We ran BEEF-vdW on HfNb2Mo (Cmmm) and found that its density of states within about 0.4 eV of the Fermi energy is 1.209 states/eV per atom.
We ran DFT (r2SCAN) on tetragonal Ta3Nb4 (No. 139) (-2.4% biaxial strain in the (001) plane, other dimensions held) (remark: without LO-TO splitting) and found that its maximum zone-center phonon frequency (no LO-TO splitting) is 217 cm⁻¹.
We ran PET-MAD-S 1.6 (machine-learned potential) on trigonal ordered Ga1.5Al0.5PBi (No. 156) and found that its volume per atom is 25.8 Å³ per atom.
We ran PET-MAD-S 1.6 (machine-learned potential) on monoclinic ordered Cd0.6Zn0.4S0.2Te0.8 (No. 8) (-3.6% biaxial strain in the (010) plane) and found that its strain energy is 18.85 meV/atom and its average of the two in-plane principal stresses (tension taken as positive) is -2.825 GPa.
When orthorhombic magnesium silicon nitride (+2.4% uniaxial strain along [100]) is calculated with DFT (r2SCAN), the volume per atom is 10.7 Å³ per atom.
We ran optPBE-vdW on NaAuBaTeSe (P2) (remark: doubtful) and found that its CBM effective mass is 1.14 m_0.
When tetragonal TaIrPtNi (No. 119) is calculated with DFT (PBEsol), the lowest optical-branch frequency at the BZ center (negative for an imaginary mode) is 119.6 cm⁻¹.
We ran DFT (PBEsol) on Pt3Pd3Ag3AlIn2 (Cmm2) and found that its lowest optical-branch frequency at the BZ center (negative for an imaginary mode) is 75.43 cm⁻¹.